Simulation summary

Ga4Al2Sb2PN3 (Pm), +0.8% uniaxial strain along [001] / MACE-MPA-0 (machine-learned potential) / energy relative to the unstrained cell: 0.317 meV/atom / uniaxial stress, positive in tension: 0.674 GPa
GaScSi2O7 (C2), pressure: 10 GPa / DFT (PBEsol) / volume: 10.3 Å³/atom
Cd2Hg2S3Se (P3m1), -1% (11-20) biaxial strain / DFT (r2SCAN) / strain normal to the (11-20) plane: 1.182 %
rock-salt sodium chloride, pressure: 2 GPa / rSCAN / calculated smallest direct gap: 6.168 eV; vs measured: NaCl (Fm-3m) at ambient pressure: band gap 8.8 eV (single crystal, approximate, from Wannier-Mott exciton series limit)